First-principles data

r²SCAN run on monoclinic Ti2Bi5S12 in C2/m finished: minimum optical phonon frequency ω_min at the Γ point (imaginary modes negative) = 27.09 cm-1
GGA-PBEsol run on MoRu3Cu2 in P4/mmm finished: minimum optical phonon frequency ω_min at the Γ point (imaginary modes negative) = 100.2 cm-1
GGA-PBEsol run on rhombohedral NaScBi2O6 in R3 finished: minimum optical phonon frequency ω_min at the Γ point (imaginary modes negative) = 113.2 cm-1
WC run on tetragonal Hf3Au2 in I4/mmm finished: minimum optical phonon frequency ω_min at the Γ point (imaginary modes negative) = 85.55 cm-1
GGA-PBEsol run on rhombohedral CaAu2Si in R-3m finished: minimum optical phonon frequency ω_min at the Γ point (imaginary modes negative) = 85.67 cm-1
GGA-PBEsol run on K3GeSe3 in C2/m, -1.2% biaxial strain in the (010) plane finished: minimum optical phonon frequency ω_min at the Γ point (imaginary modes negative) = 48.47 cm-1, ε∞ (isotropic average) = 4.617, directionally averaged long-wavelength refractive index = 2.149
GGA-PBEsol run on monoclinic HgGa2Se2Te2 in C2 finished: minimum optical phonon frequency ω_min at the Γ point (imaginary modes negative) = 40.89 cm-1
HSE run on D022 tantalum trialuminide, shear strain of +2.25% between the [100] and [001] directions finished: minimum optical phonon frequency ω_min at the Γ point (imaginary modes negative) = 165.2 cm-1
GGA-PBEsol run on monoclinic Ba2Ca2Au4As3P in Cm, at 2 GPa finished: minimum optical phonon frequency ω_min at the Γ point (imaginary modes negative) = 45.56 cm-1
GGA-PBEsol run on orthorhombic Cu3TaS2Te2 in Cmm2, +3% strain along the [010] axis, no transverse cell relaxation finished: minimum optical phonon frequency ω_min at the Γ point (imaginary modes negative) = 68.30 cm-1, ε∞ (isotropic average) = 8.060, directionally averaged long-wavelength refractive index = 2.839
GGA-PBEsol run on hexagonal cesium cadmium chloride (CsCdCl3) in P6_3/mmc, cell parameters taken from FrCdCl3 finished: minimum optical phonon frequency ω_min at the Γ point (imaginary modes negative) = 12.97 cm-1, ε∞ (isotropic average) = 3.037, directionally averaged long-wavelength refractive index = 1.743, linear birefringence (e-ray index minus o-ray index) = 0.065
MACE-MPA-0 (machine-learned potential) run on YScSi in P4/nmm finished: minimum optical phonon frequency ω_min at the Γ point (imaginary modes negative) = 101.9 cm-1
GGA-PBEsol run on tetragonal Cd3Mg2SeTe4 in I-4m2 finished: minimum optical phonon frequency ω_min at the Γ point (imaginary modes negative) = 29.89 cm-1
GGA-PBEsol run on monoclinic InAl3Sb2As2 in Cm, biaxial ε∥ = -0.8%, (010) plane finished: minimum optical phonon frequency ω_min at the Γ point (imaginary modes negative) = 33.67 cm-1
GGA-PBEsol run on rhombohedral RbYIn2I6 in R3 finished: minimum optical phonon frequency ω_min at the Γ point (imaginary modes negative) = 24.32 cm-1, ε∞ (isotropic average) = 4.752, directionally averaged long-wavelength refractive index = 2.180
GAM run on In2Ga2As3Sb in P3m1, at 2 GPa finished: minimum optical phonon frequency ω_min at the Γ point (imaginary modes negative) = 30.52 cm-1